Q: What does r²SCAN on HSE06 geometries give for the silver-vacancy pair (Ag_Zn–V_Zn) in wurtzite OZn (charge -2, spin 1/2, about Cs symmetry, nucleus: O with 3 Zn at 1.93 to 1.94 Å and 1 Ag at 2.39 Å, 2.39 Å from the atom with the most spin, mean of 2 alike)?
A: The quadrupole coupling eQVzz/h of ¹⁷O is 1.18 MHz and the net spin on the atom (in its Voronoi cell) is 0.075 electrons.

Task: estimate the r²SCAN result for an O atom (bonded to 2 In, 1 Ga and 1 Zn; 2.49 Å from the defect) at an O vacancy holding two H (charge 0; as two H on metals; the missing O was bonded to 1 In, 1 Ga and 2 Zn; nearest metals In at 2.1 Å, Zn at 2.1 Å, Zn at 2.1 Å, Ga at 2.5 Å and Zn at 3.4 Å) in amorphous oxide with a metal composition of In:Ga:Zn = 1:1:2 (remark: not checked against measurements; a learned potential made the glass; with the core hole its sign may differ).
Answer: initial-state O 1s binding-energy shift (relative to its element's mean in the defect-free film) 0.43 eV and initial-state O 1s binding-energy shift (relative to the same atom without the defect) 0.28 eV

Task: estimate the PBEsol (partly with r²SCAN force constants) + T-matrix and Boltzmann transport result for a hydrogen substitutional on antimony in zinc-blende GaSb (charge q = 0, off-site relaxation of H, quasi-interstitial beside the vacant site) (remark: the same calculation in r2SCAN missed its lab check; rough, as it's largely extrapolated to long waves; from a small supercell, whose images affect the defect strongly; the host's gap nearly or wholly closes in this functional; rough, as an atom is too loosely held to be harmonic).
Answer: lattice thermal conductivity at 300 K (1e21 defects/cm³) 2.06 W/(m K)

Task: estimate the rev-vdW-DF2 result for Al(CH₃)₃F* → Al(CH₃)₂F* + CH₃* on Mo(321).
Answer: Al-C distance in the transition state (breaking bond) 2.80 Å, magnitude of the transition state's imaginary frequency (rigid slab) 127 cm-1 and zero-point correction to the forward barrier -0.02 eV

Task: estimate the dielectric-dependent r²SCAN hybrid on r²SCAN geometries result for Al on In's site at the P core of the 30° Shockley partial in InP (F-43m) (Burgers vector 1/6⟨112⟩, line along ⟨110⟩, glide plane (111), core structure: glide set, with its core atoms paired along the line, one defect per 16.7 Å of line) (remark: the same calculation in r2SCAN missed its lab check in Si).
Answer: binding energy to the dislocation (positive if they attract, charge 0) 0.15 eV

Task: estimate the r²SCAN+rVV10 result for the band of the bend of OH bonded to Hf and two Zr (the higher in wavenumber of 2 such; one mode per cell) at the reacting site before the step O-HfCl3* + H2O → O-HfCl2(OH)* + HCl (earlier: HfCl4 binds at O-H and loses Cl as HCl) on hydroxylated monoclinic ZrO₂(-111) (bridging OH density 4.5 nm⁻²) (1.3 nm² surface cell) (remark: not checked against measurements).
Answer: infrared intensity (per cell, field normal to the surface) 39 km/mol

Task: estimate the PBEsol on rescaled r²SCAN geometries (VASP) result for manganese on a gallium site at a coherent twin boundary (CTB) on (111) in GaP (No. 216) (rotational twin, charge state -1) (remark: not checked against measurements; uncertain by about 0.005 eV from the potential step across the fault).
Answer: segregation energy (on the site nearest the fault plane, negative if bound, from the side of the polar fault on which the guest's energy is lower) -0.013 eV

Q: What does a mean-field microkinetic model on optB88-vdW//rev-vdW-DF2 (worse than guessing on published processes) give for thermal ALD of Mo₅Si₃ on Si-terminated Mo₅Si₃(110) using MoCl₄, SiHCl₃ and H₂ in sequence (doses: 10 Pa for 2 s then 100 Pa for 10 s then 100 Pa for 10 s, with 5 s purges) (remark: this model missed its lab check; some by-products' volatility is assumed; no growth of Mo5Si3; that may be false, as this functional puts deposition too far uphill; not yet steady)?
A: The net Mo growth per cycle (300 °C) is 0.00 atoms/nm² and the net Si growth per cycle (300 °C) is -0.011 atoms/nm².

Q: What does rev-vdW-DF2 give for the reaction H2* → 2 H* on Ru(10-15) precovered with 1.2 cymene per nm² (1.69 nm² cell, cymene: p-cymene) (remark: this method missed its lab check on clean surfaces' barriers)?
A: The reverse activation barrier from the separately adsorbed products is 1.10 eV and the energy of the transition state relative to the gas-phase reactant is -0.77 eV.

Q: What does HSE06 ΔSCF on r²SCAN geometries give for an O atom (neighbours Zn at 1.97 Å (which has 5 O), Ga at 1.98 Å (5 O), In at 2.24 Å (5 O), In at 2.41 Å (5 O)) in amorphous oxide with a metal composition of In:Ga:Zn = 2:3:1 (quenched sample no. 4, free of defects) (remark: not checked against measurements; a learned potential made the glass)?
A: The core-level O 1s binding-energy shift (relative to its element's mean in the defect-free film) is -0.64 eV.

Q: What does HSE06 give for technetium at a substitutional site in cubic diamond (C) (M_tot = 1 μ_B at q = 0, M_tot = 0 μ_B at q = -1) (remark: such values missed their lab check)?
A: The relaxation energy (charge 0, from the geometry of charge -1) is 0.03 eV, the Huang Rhys factor (charge 0, from the geometry of charge -1) is 0.34, the effective phonon energy (charge 0, along the 0/-1 configuration coordinate) is 89 meV, the relaxation energy (charge -1, from the geometry of charge 0) is 0.03 eV, the Huang Rhys factor (charge -1, from the geometry of charge 0) is 0.35 and the effective phonon energy (charge -1, along the 0/-1 configuration coordinate) is 91 meV.

Q: What does DD-PBE0 on HSE06 geometries give for the magnesium-nitrogen pair (Mg_Ti–N_O) in anatase O₂Ti (No. 141) (charge 0, spin 1/2, about Cs symmetry, nucleus: Ti with 5 O at 1.85 to 2.11 Å and 1 N at 1.95 Å, 1.95 Å from the atom with the most spin)?
A: The isotropic ⁴⁷Ti hyperfine coupling a is 3.71 MHz, the axial ⁴⁷Ti hyperfine coupling b (A∥ = a + 2b) is 0.26 MHz, the quadrupole coupling eQVzz/h of ⁴⁷Ti is 26.9 MHz and the net spin on the atom (in its Voronoi cell) is -0.020 electrons.

Task: estimate the PBEsol ΔSCF on r²SCAN+rVV10 geometries result for a Si atom (bonded to 2 H and 2 I) of intact adsorbed SiH2I2 on clean (0001) surface of cobalt (at a coverage of 1.19/nm²) (remark: its lab check passed, but had no case like this; at best metastable, as a reacted form is lower).
Answer: core-level Si 2p3/2 binding energy (from the Fermi level, calibrated to one measured line) 100.66 eV

Task: estimate the r²SCAN result for an H atom (neighbours Zn at 1.68 Å (which has 3 O), Zn at 1.68 Å (3 O); nearest O at 2.87 and 2.94 Å) at an O vacancy holding one H (charge 0; as H on metal; the missing O was bonded to 1 In and 2 Zn; nearest metals Zn at 1.6 Å, Zn at 2.0 Å, In at 2.1 Å, Zn at 3.8 Å and In at 4.0 Å) in low-density non-crystalline InGaZnO₄ (mass density 5.24 g/cm³) (remark: a learned potential made the glass; it may ionize in a larger cell; this form is never the stable one in HSE06).
Answer: net s spin on the atom (in its PAW sphere) 0.026 electrons

Task: estimate the r²SCAN+rVV10 result for the TiC/ZnO/TiC stack in short circuit ((0001)-oriented wurtzite film, C-terminated (111) electrodes) (8 cation planes thick, rock-salt TiC strained to fit the film, abrupt single-domain model, at the interface that the polarization points toward) (remark: not checked against measurements; the electrode is strained by up to 5.7%; an electrode reconstructed).
Answer: distance from the film's outermost cations to the electrode's first plane 2.03 Å, buckling of the electrode's first plane 0.00 Å, Bader charge of the nearer half of the electrode -1.95 e/nm², mean Bader charge of the film's outermost O -1.27 e and greatest height of the film's O beyond its outermost cations -0.67 Å

Q: What does HSE06-D3(BJ)//r²SCAN+rVV10 give for the reaction Hf* + 4 F* + 3 H2O(g) → Hf vacancy + HfF(OH)3(g) + 3 HF(g) at a top Hf atom (originally bonded to 6 F; already out on the surface, 6.3 Å from its lattice site) on F-covered monoclinic HfO₂(-111), 18.3 F atoms/nm² (on a reconstructed surface, cell area 1.31 nm²) (remark: r2SCAN+rVV10 missed its lab check on which materials etch; the surface has many rebuilt forms, and lower ones may exist; the surface is metastable, as it has a lower form)?
A: The overall reaction energy per atom removed is 3.97 eV.

Task: estimate the r²SCAN+rVV10 result for a (001) superlattice composed of the perovskites BaTiO₃ and BaSnO₃ (2 and 2 cation planes in turn, stress-free, space group Amm2, pseudocubic axes a ≤ b) (remark: this method missed its lab check).
Answer: soft-mode frequency along a 275 cm-1, soft-mode frequency along b 275 cm-1, soft-mode frequency along c 149 cm-1, soft-mode share of the ionic permittivity along a 0.16, soft-mode share of the ionic permittivity along b 0.16 and soft-mode share of the ionic permittivity along c 0.19

Task: estimate the r²SCAN result for an In atom (bonded to 4 O; 2.99 Å from the defect) at interstitial H (charge -1; as H on metal; nearest metals Ga at 1.6 Å, Ga at 2.0 Å, Ga at 2.9 Å, In at 3.0 Å and Zn at 3.3 Å) in amorphous oxide with a metal composition of In:Ga:Zn = 1:3:6 (remark: not checked against measurements; a learned potential made the glass; usually not the lowest form at this charge; without the cell's charged background, about 0.2 eV higher per unit of positive charge; with the core hole its sign may differ).
Answer: initial-state In 1s binding-energy shift (relative to its element's mean in the defect-free film) 0.40 eV and initial-state In 1s binding-energy shift (relative to the same atom without the defect) 0.11 eV

Q: What does HISS give for a Si dangling bond (backed by three Si, a centre of the Pb family) with added OH near the interface of SiO₂/Si(110) (0.8 Å from interface 2 on the Si side) (remark: one site in one model; shallow levels aren't counted; a lower structure may be missing)?
A: The stable charge across the gap of Si is 0.00 e.

Task: estimate the transition-state theory with Eckart tunneling on ωB97M-V//ωB97X-D3(BJ) result for the gas-phase reaction ZrCl₄ + CH₃SH → Zr(CH₃S)Cl₃ + HCl (remark: this method missed its lab check on rates).
Answer: log10 of the reaction probability per collision (100 °C, high-pressure limit) -13.0, log10 of the reaction probability per collision (200 °C, high-pressure limit) -11.1, log10 of the reaction probability per collision (300 °C, high-pressure limit) -9.9 and log10 of the reaction probability per collision (400 °C, high-pressure limit) -9.0

Q: What does PBEsol give for Co substituting for Al at the Σ3 (112)[1-10] symmetric tilt grain boundary of L1₂ Al₃Sc (boundary loaded with 0.61 solute atoms per nm²) (remark: not checked against measurements)?
A: The segregation energy from the same sort of site in bulk Al3Sc (negative if bound) (most stable site) is -0.36 eV.

Q: What does r²SCAN give for a Zn atom (bonded to 4 O; 2.45 Å from the defect) at interstitial H (charge -1; as a hydroxyl; nearest metals Zn at 2.4 Å, Ga at 2.4 Å, Zn at 2.4 Å, Zn at 2.6 Å and Ga at 3.2 Å) in amorphous gallium zinc oxide with an atomic Ga:Zn ratio of 1:1 (remark: not checked against measurements; a learned potential made the glass; metals trap two of the electrons; includes a lasting rearrangement of the glass; without the cell's charged background, about 0.2 eV higher per unit of positive charge; with the core hole its sign may differ)?
A: The initial-state Zn 1s binding-energy shift (relative to its element's mean in the defect-free film) is 0.28 eV and the initial-state Zn 1s binding-energy shift (relative to the same atom without the defect) is 0.26 eV.

Q: What does r²SCAN give for an In atom (bonded to 5 O; 3.08 Å from the defect) at interstitial H (charge -1; as H on metal; nearest metals In at 1.8 Å, In at 2.0 Å, In at 2.9 Å, In at 3.1 Å and In at 3.1 Å) in In₂O₃ in the amorphous phase (remark: not checked against measurements; a learned potential made the glass; usually not the lowest form at this charge; includes a lasting rearrangement of the glass; without the cell's charged background, about 0.2 eV higher per unit of positive charge; with the core hole its sign may differ)?
A: The initial-state In 1s binding-energy shift (relative to its element's mean in the defect-free film) is 0.05 eV and the initial-state In 1s binding-energy shift (relative to the same atom without the defect) is 0.18 eV.

Q: What does transition-state theory on r²SCAN+rVV10 with PBEsol's prefactor give for an isolated Ni adatom on Ir(110) (remark: this method missed its lab check on barriers; the program warned about an electronic state; the slab's magnetism may be an artefact; the prefactor is assumed, and may be tenfold off)?
A: The rate per path of exchange with a surface atom (25 °C) is 4.7e-09 s⁻¹, the rate per path of exchange with a surface atom (100 °C) is 6.5e-05 s⁻¹, the rate per path of exchange with a surface atom (250 °C) is 3.4 s⁻¹ and the rate per path of exchange with a surface atom (400 °C) is 1400 s⁻¹.

Task: estimate the HSE06 result for an In vacancy near the interface of Al2O3 on In-terminated InP(001) (6.5 Å into the InP from interface 1, the upper cation-terminated (001) face of InP against Al2O3, at a site bonded to 4 P) (remark: one site in one model; the defect moves or rebonds away from this site; not converged with the cell's size; this method missed its lab check).
Answer: effective correlation energy U (charge 0) 0.04 eV

Q: What does harmonic transition-state theory on r²SCAN+rVV10//rev-vdW-DF2 give for the reaction Hf(cyclo[CCHCHCHCH])(NH)Cl* → Hf(NH)Cl* + cyclo[CCHCHCHCH]* on Hf/N-terminated HfN(100) (remark: the same calculation in rev-vdW-DF2 missed its lab check on barriers; the saddle has no imaginary mode on a rigid slab; a much lower path may exist; DFT didn't follow the whole path)?
A: The log10 of the forward rate constant in s⁻¹ (200 °C) is -11.9, the log10 of the forward rate constant in s⁻¹ (300 °C) is -7.4, the log10 of the forward rate constant in s⁻¹ (400 °C) is -4.3 and the log10 of the backward rate constant in s⁻¹ (300 °C, per site at unit coverages) is 0.8.

Task: estimate the RPBE//r²SCAN+rVV10 result for the removal of one surface atom as SiF3(g) on initially bare 4H-SiC(11-20), after adsorbing 29.8 F per nm² (1.07 nm² cell) (remark: not checked against measurements; a rebuilt layer, which a real surface needn't reach; an upper bound).
Answer: removal energy (at the easiest site found, with any ligands taken from the surface) -0.71 eV

Task: estimate the ωB97M-V/C-PCM//B3LYP-D4 result for the aqueous cleavage of the Si-N bond of Si(NH2)(OH)2-NH2 (a cluster model of silicon nitride) by HF with HCl (3 further explicit waters, etchant at 1 mol/L, its parts already together, an alternative to the lowest path found, associative path) (remark: this method missed its lab check; ωB97M-V's Si-N barriers are far below those from measured etch rates).
Answer: Gibbs energy barrier at 25 °C (largest rise from the reactants or any minimum reached first) 47.2 kJ/mol

Q: What does r²SCAN+rVV10 give for the reaction N-H* + NiCp2 → N-Ni(C5H5)* + CpH (first ligand exchange) on beta-Si₃N₄ (0001) surface, 6.0 NH₂/nm² + 6.0 NH/nm² (1.50 nm² supercell)?
A: The zero-point correction to the activation barrier (from the adsorbed state) is -0.13 eV, the zero-point correction to the transition-state energy (relative to the separated reactants) is -0.11 eV and the zero-point correction to the adsorption energy before reaction is 0.02 eV.

Q: What does DD-r²SCAN give for the sulfur-hydrogen pair (S_O–Hᵢ) in β-Ga₂O₃ (No. 12) (at the O site with 3 Ga neighbors (average distance 1.91 Å), spin moment 0 μB in the +3 charge state and 1 μB in the +2 charge state) (remark: a lower electronic state was found; one charge is never the lowest (negative U); the pair isn't bound at some charges; from an extrapolated curve; such values missed their lab check)?
A: The relaxation energy (charge +2, from the geometry of charge +3) is 2.81 eV.

Q: What does ωB97X-D3(BJ) give for the transition structure for MoO(OH)(SH)Cl₂ formation by gas-phase addition of H₂S to MoO₂Cl₂ (along the singlet reaction coordinate)?
A: The H-S distance (breaking bond) is 1.64 Å, the H-S Mayer bond order (breaking bond) is 0.50, the Mo-S distance (forming bond) is 2.60 Å, the Mo-S Mayer bond order (forming bond) is 0.77, the H-O distance (forming bond) is 1.21 Å and the H-O Mayer bond order (forming bond) is 0.43.

Task: estimate the r²SCAN result for the recoil ejection of HfF from the surface of hydroxylated monoclinic HfO2(001), with 7.6 bridging OH per nm², then modified (added HF: 5.7 per nm²) (outward normal kick, whole HfF moiety, anchored by 5 Hf-O and 1 Hf-F bonds, Hf 1.93 Å below the highest atom, 1.06 nm² cell, 0 K).
Answer: mean Bader charge of the O bonded to it (before the kick) -1.34 e